- La2Au4Ag3 [Fmmm, No. 69]: MACE-MPA-0 (machine-learned potential) (remark: without LO-TO splitting) highest-frequency Γ mode without LO–TO splitting 197 cm-1
- MgMnRhPt [F-43m, No. 216]: MACE-MPA-0 (machine-learned potential) (remark: without LO-TO splitting) highest-frequency Γ mode without LO–TO splitting 313 cm-1
- AgIn2AsSe2 [I-4m2, No. 119]: GAM (remark: without LO-TO splitting) highest-frequency Γ mode without LO–TO splitting 197 cm-1
- Mn5FeCo6 [Cmmm]: MEAM (force field) (remark: without LO-TO splitting) highest-frequency Γ mode without LO–TO splitting 286 cm-1
- Y6N5F [C2/m, No. 12]: DFT (PBEsol) (remark: without LO-TO splitting) highest-frequency Γ mode without LO–TO splitting 517 cm-1
- FeIrCo4 [Pmmm, No. 47]: SevenNet-l3i5 (machine-learned potential) (remark: not the ground state; without LO-TO splitting) highest-frequency Γ mode without LO–TO splitting 274 cm-1
- FeCoHfSi2 [I-4m2]: DFT (PBEsol) (remark: without LO-TO splitting) highest-frequency Γ mode without LO–TO splitting 516 cm-1
- MgIrGe [P4/nmm, No. 129]: DFT (PBEsol) (remark: without LO-TO splitting) highest-frequency Γ mode without LO–TO splitting 311 cm-1
- ordered Hf0.75Ti0.25P [P3m1, No. 156]: SevenNet-0 (machine-learned potential) (remark: without LO-TO splitting) highest-frequency Γ mode without LO–TO splitting 325 cm-1
- PdAuNiSn2 [P3m1, No. 156]: DFT (PBEsol) (remark: without LO-TO splitting) highest-frequency Γ mode without LO–TO splitting 221 cm-1
- ordered AlP0.4As0.2Sb0.4 [R3m, No. 160]: DFT (PBEsol) (remark: without LO-TO splitting) highest-frequency Γ mode without LO–TO splitting 436 cm-1
- Pd2Au5Ag2 [C2/m, No. 12]: PET-OMAD-S (machine-learned potential) (remark: without LO-TO splitting) highest-frequency Γ mode without LO–TO splitting 171 cm-1
- Zr4RhGa [I422, No. 97]: PET-OMat-S (machine-learned potential) (remark: without LO-TO splitting) highest-frequency Γ mode without LO–TO splitting 237 cm-1
- Fe4Pt3Ni [P4/mmm]: DFT (PBEsol) (remark: without LO-TO splitting) highest-frequency Γ mode without LO–TO splitting 276 cm-1
- Ni2AuInSb [P3m1]: DFT (PBEsol) (remark: without LO-TO splitting) highest-frequency Γ mode without LO–TO splitting 240 cm-1
- Sr4RhAg2 [C2/m]: MACE-MPA-0 (machine-learned potential) (remark: without LO-TO splitting) highest-frequency Γ mode without LO–TO splitting 126 cm-1
- NiAgCu2 [I4/mmm, No. 139]: EAM (force field) (remark: without LO-TO splitting) highest-frequency Γ mode without LO–TO splitting 237 cm-1
- Pd2SeS3 [Pc]: rVV10 (remark: without LO-TO splitting) highest-frequency Γ mode without LO–TO splitting 407 cm-1
- BaLaNO [R3m, No. 160]: DFT (PBEsol) (remark: without LO-TO splitting) highest-frequency Γ mode without LO–TO splitting 443 cm-1
- RhAu4 [I4/m]: PET-OMat-S (machine-learned potential) (remark: without LO-TO splitting) highest-frequency Γ mode without LO–TO splitting 148 cm-1
- MnAsS4 [C2/m, No. 12]: rVV10 (remark: without LO-TO splitting) highest-frequency Γ mode without LO–TO splitting 343 cm-1
- SrCu2SiS4 [I-42m, No. 121]: PET-OMat-S (machine-learned potential) (remark: without LO-TO splitting) highest-frequency Γ mode without LO–TO splitting 500 cm-1
- TiTa4W5 [P4/mmm, No. 123]: PET-MAD-S 1.6 (machine-learned potential) (remark: without LO-TO splitting) highest-frequency Γ mode without LO–TO splitting 264 cm-1
- ordered Sc0.2In0.6Ga0.2N [Imm2, No. 44]: MACE-MPA-0 (machine-learned potential) (remark: without LO-TO splitting) highest-frequency Γ mode without LO–TO splitting 606 cm-1
- CaCu2GaGe [Imm2, No. 44]: DFT (PBEsol) (remark: without LO-TO splitting) highest-frequency Γ mode without LO–TO splitting 244 cm-1
- Ti5O2 [C2/c, No. 15]: MACE-MPA-0 (machine-learned potential) (remark: without LO-TO splitting) highest-frequency Γ mode without LO–TO splitting 360 cm-1
- InAlS3 [C2/m, No. 12]: rVV10 (remark: without LO-TO splitting) highest-frequency Γ mode without LO–TO splitting 463 cm-1
- Ti3Zn2N [P4_132, No. 213]: DFT (PBEsol) (remark: without LO-TO splitting) highest-frequency Γ mode without LO–TO splitting 561 cm-1
- Ru3Ga2Al [Cmmm, No. 65]: DFT (PBEsol) (remark: without LO-TO splitting) highest-frequency Γ mode without LO–TO splitting 328 cm-1
- La5Au [P4/mmm, No. 123]: SevenNet-0 (machine-learned potential) (remark: without LO-TO splitting) highest-frequency Γ mode without LO–TO splitting 85 cm-1
- FeIr2 [P-3m1, No. 164]: MACE-MPA-0 (machine-learned potential) (remark: without LO-TO splitting) highest-frequency Γ mode without LO–TO splitting 258 cm-1
- TaSnS4 [P2_1/m, No. 11]: rVV10 (remark: without LO-TO splitting) highest-frequency Γ mode without LO–TO splitting 350 cm-1